Within harmonic transition-state theory on r2SCAN+rVV10//rev-vdW-DF2, the reaction Ni(CO)4* → Ni(CO)3* + CO* on Al/Ni-terminated NiAl(110) precovered with 4.3 C2H5 per nm² (periodic surface cell of 0.94 square nanometres) (remark: the same calculation in rev-vdW-DF2 missed its lab check on clean surfaces' barriers; the layer rearranges into a higher form than its reference, and a lower one may exist; any barrier to entering the layer is left out; may be too fast, as any rise to the separated fragments isn't counted) is found to have a base-10 logarithm of the reaction probability per incident gas molecule at 300 °C, if not blocked by the layer of 0.0.
Within ωB97X-D3(BJ), the gas-phase ligand exchange PtH2(CH3)Cp + AlH3 → PtH3Cp + AlH2(CH3) is found to have a length of the reacting Pt–C bond in the first reactant of 2.06 Å, a BO_Mayer(Pt–C) of the reacting bond in reactant 1 of 0.91, an atomic charge of Pt in the first reactant from Hirshfeld population analysis of 0.34 e, a length of the reacting Al–H bond in the second reactant of 1.59 Å, a Mayer bond order of the second reactant's reacting aluminum–hydrogen bond of 0.95 and a Hirshfeld partial charge on the Al atom of the second reactant of 0.49 e.
cubic Pt (Fm-3m, No. 225) (under [111] uniaxial tensile stress) was studied in r²SCAN (remark: a lower, probably false magnetic state was set aside; past the first instability in r2SCAN), where its relative change in volume ΔV/V_0 under 5% tensile strain equals 1.4 %, its relative change in volume ΔV/V_0 under 7.5% tensile strain equals 2.6 %, its relative change in volume ΔV/V_0 under 10% tensile strain equals 3.9 %, its relative change in volume ΔV/V_0 under 12.5% tensile strain equals 5.3 %, its relative change in volume ΔV/V_0 under 15% tensile strain equals 6.9 % and its relative change in volume ΔV/V_0 under 17.5% tensile strain equals 8.5 %.
Within r2SCAN ΔSCF on r2SCAN+rVV10 geometries, a surface Cu atom (bonded to O, and to O of the adsorbate; 0.5 Å below the adsorbate-free surface's top heavy atom; one of 2 alike) beside reacted 2,2,6,6-tetramethyl-3,5-heptanedione (enol) (split into C11H19O2 (on Cu) and H (on O)) on bare Cu2O(111) (coverage 0.81 per nm²) (remark: its lab check passed, but had no case like this; another termination may be more stable; the surface is metastable, as it has a lower form; includes a rearrangement of the slab; its calibration, in a metal, may not carry over; other products may be lower; less sure for a transition metal in a compound) is found to have a Cu 2p3/2 BE (vs. E_vac of the adsorbate-free surface, one-point calibration to experiment) of 937.60 eV.
Within HSE, Nb at the Al position in monoclinic ScAl7N8 (Cm, No. 8) (ordered compound, not a random alloy, Wyckoff site 2a, 4 × N at d_avg = 1.91 Å) is found to have a luminescence band width at 300 K for capture of a hole by the defect with charge +1 of 0.64 eV.
S at the O position in beta-Ga2O3 (O site of threefold coordination bonded to two octahedrally coordinated Ga, +2 charge state, S displaced off the lattice site) was studied in HSE06 (partly with r2SCAN force constants) + T-matrix (remark: not checked against measurements; the defect's scattering is probably a little low; a charged defect's resonance can depend on the cell's size), where its first (lowest) phonon-scattering resonance frequency, from phase shifts, whether sharp or broad equals 2.8 THz.
Within rev-vdW-DF2, MoO2Cl2 on the Si-terminated (110) surface of Mo3Si precovered with 7.4 Cl/nm² (periodic surface cell of 1.35 square nanometres) (remark: the layer rearranges into a higher form than its reference, and a lower one may exist) is found to have a shortest interfacial Mo–Si bond, adsorbate Mo to surface Si of 2.38 Å, a d_min(Mo_ads-Mo_surf) of 2.70 Å, a shortest interfacial Cl–Mo bond, adsorbate Cl to surface Mo of 2.68 Å, a shortest interfacial Cl–Si bond, adsorbate Cl to surface Si of 2.69 Å, a shortest interfacial O–Si bond, adsorbate O to surface Si of 1.68 Å and a shortest interfacial O–Mo bond, adsorbate O to surface Mo of 2.14 Å.
Within RPBE, a Si dangling bond (three C back-bonds) near the nitrided SiO2/4H-SiC(0001) and (000-1) interfaces (0.7 Å into the 4H-SiC from interface 1, the Si face, (0001), of 4H-SiC against nitrided SiO2, total charge 0, reaction: Si-H + HF → Si-F + H2) (remark: one path at one site in one model; the products have a lower arrangement; not checked against measurements) is found to have a product-state energy referenced to the isolated neutral passivated defect and gaseous HF of -0.40 eV.
Within rev-vdW-DF2, the band of the torsion of OH bonded to Si (one mode per cell) at the reacting site before the step O-HfCl(OH)2* + H2O → O-Hf(OH)3* + HCl (earlier: HfCl4 binds at O-H and loses Cl as HCl, then H2O replaces the grafted group's Cl with OH, releasing HCl (twice)) on α-cristobalite SiO2(101) with a single-silanol density of 4.9 nm⁻² (slab model with a cell area of 1.6 nm²) (remark: not checked against measurements) is found to have an I_IR per cell (E ⊥ surface) of 16 km/mol.
An O atom (bonded to 3 Ga and 1 Zn; 2.43 Å from the defect) at an O vacancy (charge +2; the missing O was bonded to 3 Ga; nearest metals Ga at 2.6 Å, Ga at 2.7 Å, Ga at 2.8 Å, Ga at 3.0 Å and Ga at 3.4 Å) in gallium zinc oxide (amorphous, 5 Ga per 1 Zn) was studied in r²SCAN (remark: not checked against measurements; a learned potential made the glass; without the cell's charged background, about 0.2 eV higher per unit of positive charge; with the core hole its sign may differ), where its initial-state oxygen 1s core-electron binding energy minus its mean value in the film without defects equals 0.17 eV and its defect-induced initial-state shift in the O 1s binding energy of the same atom equals 0.23 eV.
Within rev-vdW-DF2, Al(CH3CH(CH2)CH3)2(Me-amd)* → Al(CH3CH(CH2)CH3)2* + Me-amd* on the Al/Ru-terminated RuAl(110) surface (Me-amd: N,N'-dimethylacetamidinate) (remark: this method missed its lab check) is found to have an activation energy from the adsorbed reactant of 0.49 eV and a TS energy vs. gas-phase reactant of -2.15 eV.
Sr on Hf's site next to Ti on Hf's site in monoclinic HfO2 (P21/c) (in its lowest form at each charge) was studied in r²SCAN (remark: the pair may not be bound; not checked against measurements), where its relaxation volume at charge -3, Fermi level at the top of the valence band equals 16.4 Å3 and its relaxation volume (charge state -3, electron reservoir at the CBM) equals 13.8 Å3.
Within harmonic transition-state theory on optB88-vdW//rev-vdW-DF2, SiH3Cl(ads) → SiH2Cl(ads) + H(ads) on WSi2(112) (tetragonal, Si termination, Cl precoverage 8.0 nm⁻²) (periodic surface cell of 1.24 square nanometres) (remark: the same calculation in rev-vdW-DF2 missed its lab check on clean surfaces' barriers; the layer has a lower arrangement that the search missed; the surface itself rearranges; the layer rearranges into a higher form than its reference, and a lower one may exist; may include a further rebuilding of the surface) is found to have a base-10 logarithm of the reaction probability per incident gas molecule at 300 °C, if not blocked by the layer of -13.0.
interstitial Fe in amorphous Si3N4 (in charge state +1, E_F = (E_VBM + E_CBM)/2, averaged over the most favourable site per cell) was studied in r²SCAN (remark: not checked against measurements; a learned potential made the glass; the guest binds to a flaw of the glass in some cells), where its E_sol vs. bulk Fe equals 1.60 eV and its solution energy with a gas-phase Fe atom as reference equals -3.02 eV.
Al/F co-substituted tetragonal Hf0.5Zr0.5O2 of space group P42/nmc, with Al on 6.25% of cation sites and F on 3.12% of anion sites (zero external stress, random alloy modelled by one Hf15Zr15Al2O62F2 SQS) was studied in HSE (remark: not checked against measurements; the tetragonal cell is distorted, and is tetragonal only on average), where its shortest pseudocubic lattice parameter equals 5.053 Å, its intermediate pseudocubic lattice parameter equals 5.064 Å and its longest cell edge in the pseudocubic setting equals 5.212 Å.
interstitial oxygen near the interface between amorphous HfO2 and the underlying amorphous In3GaZn2O8 (4.3 Å into the amorphous In3GaZn2O8 from interface 2, bonded to 2 In + 2 Zn at charge +2, bonded to 3 In + 1 Zn at charge -2, Fermi level at the VBM of amorphous In3GaZn2O8, against O2 molecules) was studied in HSE (remark: one site in one model; the defect moves or rebonds away from this site; not checked against measurements), where its formation energy, charge state +1 equals -0.20 eV.
the H3PO4-induced splitting of the Si–N bond in a water-solvated silicon nitride cluster (SiF3-N(SiH3)2) (extra explicit waters: 2, etchant: 1 M, mechanism: associative) was studied in r2SCAN-D4/SMD//B3LYP-D4 (remark: this method missed its lab check), where its free energy of the pre-reaction complex with respect to the isolated reactants at 25 °C equals 23.7 kJ mol⁻¹, its G(TS1) − G(separated reactants) for Si–O formation at 25 °C equals 40.3 kJ mol⁻¹, its Gibbs free energy at 25 °C of adduct intermediate Int1 referenced to the infinitely separated reactants equals 20.8 kJ mol⁻¹, its Gibbs energy ΔG of the 2nd intermediate (addition complex) relative to the infinitely separated reactants at 25 °C equals 17.8 kJ mol⁻¹, its free energy at 25 °C of the third activated complex (2 hydrogen transfers) with the separated reactants taken as zero equals 20.6 kJ mol⁻¹ and its relative free energy ΔG of the adduct INT3 at 25 °C with the separated reactants as reference equals 11.0 kJ mol⁻¹.
Within HSE06 (partly with r2SCAN force constants) + T-matrix, Ce on In's site in ZnInGaO4 (R3m) (ordered model, charge +1) (remark: not checked against measurements; the defect's scattering is probably a little low; a charged defect's resonance can depend on the cell's size; the real, disordered material conducts heat much less well) is found to have a first (lowest) phonon-scattering resonance frequency, from phase shifts, whether sharp or broad of 2.3 THz.
GaN with dual cation substitution by Ca (16.7%) and Si (16.7%) in the layered-hexagonal (h-BN-type) phase, layers held planar (epitaxially strained to the (0001) plane of the wurtzite phase at 0% biaxial strain, single Ga32Ca8Si8N48 SQS) was studied in HSE06 on r2SCAN+rVV10 geometries (remark: not checked against measurements), where its highest occupied eigenvalue with the wurtzite film's set to zero (anion alignment) equals 0.05 eV and its lowest unoccupied eigenvalue with the wurtzite film's set to zero (anion alignment) equals -0.35 eV.
Within harmonic transition-state theory on optB88-vdW//rev-vdW-DF2, splitting of BH2OC(CH3)(CHC(CH3)(O))* on Mo(110) into co-product adsorbates acetylacetonate (acac*) and BH2* (acac: acetylacetonate) (remark: the same calculation in rev-vdW-DF2 missed its lab check on barriers; a lower, chelated state may have been missed) is found to have a base-10 logarithm of the forward reaction rate constant in s⁻¹ at 200 °C of 8.8, a base-10 logarithm of the forward reaction rate constant in s⁻¹ at 300 °C of 9.7 and a base-10 logarithm of the forward reaction rate constant in s⁻¹ at 400 °C of 10.3.
Within r²SCAN, the Mg-vacancy pair (Mg_{Hf}–V_{O}) in HfZrO4 (Pc, No. 7) (on the O sublattice with 2 Hf and 1 Zr neighbours, average bond length 2.11 Å, total magnetization 1 μB for q = +1 and 0 μB for q = 0) (remark: one charge is never the lowest (negative U); from an extrapolated curve; such values missed their lab check) is found to have an E_rel (q = +1, from the q = 0 geometry) of 0.80 eV and a Huang-Rhys parameter for charge state +1, from the relaxed geometry of charge state 0 of 21.
Within rev-vdW-DF2 with spin-orbit coupling, WS2 multilayer (6 layers, AbA/BcB/AbA/BcB/CaC/AbA stacking, bottom to top) (stacking notation starts at the bottom, capitals mark anions) (remark: not checked against measurements) is found to have a ⟨φ⟩_2 − ⟨φ⟩_1 (layer averages of the electrostatic potential at the atoms, numbered from the lowest layer) of -50.7 mV, a ⟨φ⟩_3 − ⟨φ⟩_2 (layer averages of the electrostatic potential at the atoms, numbered from the lowest layer) of 59.3 mV, a ⟨φ⟩_4 − ⟨φ⟩_3 (layer averages of the electrostatic potential at the atoms, numbered from the lowest layer) of -60.2 mV, a ⟨φ⟩_5 − ⟨φ⟩_4 (layer averages of the electrostatic potential at the atoms, numbered from the lowest layer) of -60.8 mV and a ⟨φ⟩_6 − ⟨φ⟩_5 (layer averages of the electrostatic potential at the atoms, numbered from the lowest layer) of -68.5 mV.
the gas-phase dissociation ScCl2(OiPr) → ScCl2 + OiPr was studied in CCSD(T)//ωB97X-D3(BJ) (remark: not checked against measurements), where its 0 K bond dissociation energy equals 5.63 eV.
Within r²SCAN, an O atom (bonded to 1 Ga and 3 Zn; 3.14 Å from the defect) at interstitial H (charge -1; as a hydroxyl; nearest metals Zn at 2.4 Å, Zn at 2.5 Å, Zn at 2.5 Å, Ga at 2.5 Å and Zn at 2.9 Å) in amorphous indium gallium zinc oxide with an atomic ratio of In:Ga:Zn = 1:1:2 (remark: not checked against measurements; a learned potential made the glass; it may ionize in a larger cell; metals trap two of the electrons, and in HSE06 such forms are almost never as stable as charge +1; without the cell's charged background, about 0.2 eV higher per unit of positive charge; with the core hole its sign may differ) is found to have an initial-state oxygen 1s core-electron binding energy minus its mean value in the film without defects of 0.26 eV and a defect-induced initial-state shift in the O 1s binding energy of the same atom of -0.43 eV.
Within ωB97X-D3(BJ), the gas-phase ligand exchange PtH(CH3)(cod) + SiH4 → PtH2(cod) + SiH3CH3 (cod: 1,5-cyclooctadiene) is found to have a 298 K reaction entropy at 1 bar of 10.1 J/(mol K) and a ΣZPE(products) − ΣZPE(reactants) of 2.8 kJ mol⁻¹.
SiF3N(CH3)2 adsorbed on Si-terminated ZrSi2(021) (axes c < a < b) was studied in optB88-vdW//rev-vdW-DF2 (remark: the same calculation in rev-vdW-DF2 missed its lab check), where its adsorption energy E_ads (negative = bound) equals -0.61 eV and its formation energy with respect to gaseous CH4, NH3, SiH4, HF and H2 equals -3.39 eV.
Within r²SCAN, monoclinic (P21/c) HfO2 with Ba on 6.25% of the cation sites and compensating vacancies on 3.12% of the O sites (clamped to the polar phase's (111) plane at -2% biaxial strain, in its own lowest orientation, one quasi-random Hf30Ba2O62 cell) (remark: not checked against measurements; the monoclinic phase is strongly distorted) is found to have a shortest pseudocubic lattice parameter of 5.075 Å, an intermediate pseudocubic lattice parameter of 5.188 Å and a longest cell edge in the pseudocubic setting of 5.354 Å.
Within ωB97M-V/SMD//B3LYP-D4, OH⁻ attack on the Si-O bond of Si(OH)3-OH in water (extra explicit waters: 6, etchant: 1 M, mechanism: associative) (remark: this method missed its lab check) is found to have an electronic energy of the entrance-channel complex relative to the separated-reactant asymptote of -87.5 kJ mol⁻¹, an electronic energy of TS1 (Si–O bond formation and H transfer) relative to the separated reactants of -34.8 kJ mol⁻¹, an electronic energy of INT (adduct) relative to infinitely separated reactants of -71.6 kJ mol⁻¹, an electronic energy of TS2 (Si-O bond cleavage and H transfer) relative to the separated reactants of -34.8 kJ mol⁻¹ and a ΔE_elec of the product complex vs. separated reactants of -87.6 kJ mol⁻¹.
the gas-phase ligand exchange Cu(P(CH3)3)Cp + Al(CH3)3 → Cu(P(CH3)3)(CH3) + Al(CH3)2Cp was studied in transition-state theory with Eckart tunneling on PW6B95-D3(BJ)//ωB97X-D3(BJ) (remark: not checked against measurements; in ωB97M-V at 300 °C it's limited by the products' separation, so only an upper bound; overstated, as the saddle lies below the reactants), where its log₁₀ of the second-order rate constant (cm³ molecule⁻¹ s⁻¹) in the infinite-pressure limit at 100 °C equals -17.6, its log₁₀ of the second-order rate constant (cm³ molecule⁻¹ s⁻¹) in the infinite-pressure limit at 200 °C equals -15.8, its log₁₀ of the second-order rate constant (cm³ molecule⁻¹ s⁻¹) in the infinite-pressure limit at 300 °C equals -14.7 and its log₁₀ of the second-order rate constant (cm³ molecule⁻¹ s⁻¹) in the infinite-pressure limit at 400 °C equals -13.9.
(Ta, Li) co-doped anatase TiO2 (3 Ta_Ti + 1 Li_Ti in 16 f.u.) (zero-stress geometry, most favorable configuration found, SG Pmm2, directions from the ideal anatase cell, a ≤ b) was studied in LDA (remark: not checked against measurements), where its lattice parameter a equals 3.764 Å, its lattice parameter b equals 3.793 Å, its unit cell parameter c equals 9.515 Å and its formula-unit volume equals 33.96 Å3.
the gas-phase protolysis MoH(NH2)Cp2 + NH3 → Mo(NH2)2Cp2 + H2 was studied in transition-state theory with Eckart tunneling on ωB97M-V//ωB97X-D3(BJ) (remark: this method missed its lab check on rates), where its log10(k_∞/k_coll) at 100 °C equals -30.3, its log10(k_∞/k_coll) at 200 °C equals -24.9, its log10(k_∞/k_coll) at 300 °C equals -21.3 and its log10(k_∞/k_coll) at 400 °C equals -18.7.
one Ti atom adsorbed on Si(111) with each topmost Si atom capped by a single F was studied in r2SCAN+rVV10 (remark: the adatom is metastable, as it's lower once it enters or rearranges the surface; an idealized termination), where its nearest-neighbour distance to F at the preferred adsorption site equals 2.12 Å, its elevation above the unadsorbed surface's outermost atom at the energetically lowest site equals 0.32 Å and its unsigned Hirshfeld spin moment of the adatom in its ground-state adsorption site equals 2.21 μB.